amorphous In-Ga oxide (In:Ga = 2:1), O atom (bonded to 3 In; 3.07 Å from the defect) at an O vacancy (charge 0; the missing O was bonded to 1 In and 2 Ga; nearest metals In at 1.5 Å, Ga at 1.9 Å, In at 3.2 Å, Ga at 3.2 Å and Ga at 3.4 Å) | HSE06 on r2SCAN geometries (remark: such values missed their lab check; a learned potential made the glass; includes a lasting rearrangement of the glass) | electric quadrupole coupling constant C_Q of the O-17 nucleus: 4.68 MHz
amorphous In-Ga-Zn oxide (In:Ga:Zn = 3:2:1), O atom (bonded to 2 In and 2 Ga; to 1 In and 2 Ga without the defect; 2.43 Å from the defect) at an O vacancy holding one H (charge -1; as H on metal; the missing O was bonded to 1 In, 1 Ga and 2 Zn; nearest metals Ga at 1.8 Å, Zn at 1.8 Å, In at 2.4 Å, Zn at 2.4 Å and Ga at 2.6 Å) | HSE06 on r2SCAN geometries (remark: such values missed their lab check; a learned potential made the glass; it may ionize in a larger cell; metals trap two of the electrons, and in HSE06 such forms are almost never as stable as charge +1) | electric quadrupole coupling constant C_Q of the O-17 nucleus: -4.20 MHz
a-InGaZnO (In:Ga:Zn = 1:4:1), O atom (neighbours Ga at 1.88 Å (which has 4 O), Ga at 1.90 Å (4 O), Ga at 1.95 Å (2 O); 3.16 Å from the defect) at an O vacancy holding one H (charge -1; as H on metal; the missing O was bonded to 3 Ga; nearest metals Ga at 1.5 Å, Ga at 2.1 Å, Ga at 2.4 Å, Ga at 3.7 Å and Ga at 3.8 Å) | HSE06 on r2SCAN geometries (remark: such values missed their lab check; a learned potential made the glass; metals trap two of the electrons, and in HSE06 such forms are almost never as stable as charge +1) | electric quadrupole coupling constant C_Q of the O-17 nucleus: 6.02 MHz | η (EFG): 0.73
amorphous Ga-Zn-O with Ga:Zn = 2:1, O atom (bonded to 3 Ga; 2.69 Å from the defect) at an O vacancy (charge +2; the missing O was bonded to 3 Ga; nearest metals Ga at 2.1 Å, Ga at 2.1 Å, Ga at 2.6 Å, Ga at 2.8 Å and Zn at 2.9 Å) | LAK on r2SCAN geometries (remark: such values missed their lab check; a learned potential made the glass) | electric quadrupole coupling constant C_Q of the O-17 nucleus: 5.85 MHz